DFT results

## Hf₂Ta₃Mo₃C₈ (P1, No. 1), neutral Ta-site vacancy (VTa) (site 3 of 3), 32-atom cell, from the pure elements
LDA results
remark: doubtful: it includes the strain energy of another functional's geometry
formation energy: 5.08 eV